Calculated properties

r²SCAN+rVV10 predicts that LuInSe2 in P6_3/mmc, hexagonal has an average volume per atom of 27 A^3/atom.
DFT-r2SCAN gives Th3Ni3Sb4 in P-4m2 an average volume per atom of 23 A^3/atom.
r²SCAN+rVV10 predicts that MoIn31Sn16SbTe15 in P1, triclinic has an average volume per atom of 36 A^3/atom.
DFT-r2SCAN gives Zr3Al3N in Fd-3m, cubic an average volume per atom of 16 A^3/atom.
r²SCAN+rVV10 gives Na3Sn2GeP3 in P31m, trigonal an average volume per atom of 24 A^3/atom.
DFT-r2SCAN predicts that BaSrSiS4 in Pnma, orthorhombic has an average volume per atom of 25 A^3/atom.
DFT-r2SCAN predicts that La2ThScNi2 in Pmm2, orthorhombic has an average volume per atom of 27 A^3/atom.
DFT-r2SCAN predicts that CuSiP2 in I-42d, tetragonal has an average volume per atom of 18 A^3/atom.